DFT results

| formula | space group | functional | remark | result |
|---|---|---|---|---|
| LuCuSn | P63mc | r²SCAN with spin–orbit coupling | The undoped crystal's own electrons and holes change the coefficient by 10 μV/K or more up to 10²¹ per cm³ at 300 K, up to 10²¹ at 600 K and up to 10²¹ at 900 K, and the second set's often at heavier doping and lower temperature too. Those values, of which some even have their sign reversed, hang on the overlap, and on giving electrons and holes the same relaxation time. r2SCAN can close a real gap. HSE06 gives these bands no gap | intrinsic a-axis conductivity per unit relaxation time (σ_a/τ) at T = 300 K 140 ×10¹⁸ per Ω m s; intrinsic a-axis conductivity per unit relaxation time (σ_a/τ) at T = 600 K 140 ×10¹⁸ per Ω m s; intrinsic a-axis conductivity per unit relaxation time (σ_a/τ) at T = 900 K 140 ×10¹⁸ per Ω m s; relaxation-time-normalized electrical conductivity of the undoped crystal parallel to the c axis at 300 K 50 ×10¹⁸ per Ω m s; relaxation-time-normalized electrical conductivity of the undoped crystal parallel to the c axis at 600 K 51 ×10¹⁸ per Ω m s; relaxation-time-normalized electrical conductivity of the undoped crystal parallel to the c axis at 900 K 53 ×10¹⁸ per Ω m s |
| MgTiN2 | Pnma | r²SCAN with spin–orbit coupling | The undoped crystal's own electrons and holes change the coefficient by 10 μV/K or more up to 10¹⁸ per cm³ at 900 K, and the second set's often at heavier doping and lower temperature too. Those values hang on the gap, and on giving electrons and holes the same relaxation time. r2SCAN usually makes a gap too narrow. HSE06 gives these bands a gap of 1.65 eV | 600 K conductivity-to-relaxation-time ratio (undoped) 0.00061 ×10¹⁸ per Ω m s; 900 K conductivity-to-relaxation-time ratio (undoped) 0.022 ×10¹⁸ per Ω m s |
| CuP10 | P-1 | HSE06 with spin–orbit coupling | - | intrinsic conductivity normalised by the scattering time τ along the axis of highest σ at 900 K 0.00076 ×10¹⁸ per Ω m s; σ_2/τ (undoped, 900 K) 0.00036 ×10¹⁸ per Ω m s; undoped electrical conductivity over relaxation time along the third principal axis at 900 K 0.00014 ×10¹⁸ per Ω m s |
| Sb2Te3 | P-3m1 | HSE06 with spin–orbit coupling | - | intrinsic a-axis conductivity per unit relaxation time (σ_a/τ) at T = 300 K 0.033 ×10¹⁸ per Ω m s; intrinsic a-axis conductivity per unit relaxation time (σ_a/τ) at T = 600 K 0.50 ×10¹⁸ per Ω m s; intrinsic a-axis conductivity per unit relaxation time (σ_a/τ) at T = 900 K 1.9 ×10¹⁸ per Ω m s; relaxation-time-normalized electrical conductivity of the undoped crystal parallel to the c axis at 300 K 0.0060 ×10¹⁸ per Ω m s; relaxation-time-normalized electrical conductivity of the undoped crystal parallel to the c axis at 600 K 0.12 ×10¹⁸ per Ω m s; relaxation-time-normalized electrical conductivity of the undoped crystal parallel to the c axis at 900 K 0.54 ×10¹⁸ per Ω m s |
| InAsSe3 | Cmc21 | r²SCAN with spin–orbit coupling | The undoped crystal's own electrons and holes change the coefficient by 10 μV/K or more up to 10¹⁸ per cm³ at 900 K, and the second set's often at heavier doping and lower temperature too. Those values hang on the gap, and on giving electrons and holes the same relaxation time. r2SCAN usually makes a gap too narrow. HSE06 gives these bands a gap of 1.12 eV | 600 K conductivity-to-relaxation-time ratio (undoped) 0.0010 ×10¹⁸ per Ω m s; 900 K conductivity-to-relaxation-time ratio (undoped) 0.040 ×10¹⁸ per Ω m s |
| ordered Sr0.5Ca0.5P | P-62m | r²SCAN with spin–orbit coupling | The undoped crystal's own electrons and holes change the coefficient by 10 μV/K or more up to 10¹⁹ per cm³ at 900 K, and the second set's often at heavier doping and lower temperature too. Those values hang on the gap, and on giving electrons and holes the same relaxation time. r2SCAN usually makes a gap too narrow. HSE06 gives these bands a gap of 1.11 eV | intrinsic a-axis conductivity per unit relaxation time (σ_a/τ) at T = 600 K 0.0025 ×10¹⁸ per Ω m s; intrinsic a-axis conductivity per unit relaxation time (σ_a/τ) at T = 900 K 0.054 ×10¹⁸ per Ω m s; relaxation-time-normalized electrical conductivity of the undoped crystal parallel to the c axis at 600 K 0.013 ×10¹⁸ per Ω m s; relaxation-time-normalized electrical conductivity of the undoped crystal parallel to the c axis at 900 K 0.29 ×10¹⁸ per Ω m s |
| ordered CdTe0.5S0.5 | I-42d | HSE06 with spin–orbit coupling | - | intrinsic a-axis conductivity per unit relaxation time (σ_a/τ) at T = 900 K 0.00035 ×10¹⁸ per Ω m s; relaxation-time-normalized electrical conductivity of the undoped crystal parallel to the c axis at 900 K 0.00037 ×10¹⁸ per Ω m s |
| SnS2 | R-3m | r²SCAN with spin–orbit coupling | - | 900 K conductivity-to-relaxation-time ratio (undoped) 0.00054 ×10¹⁸ per Ω m s |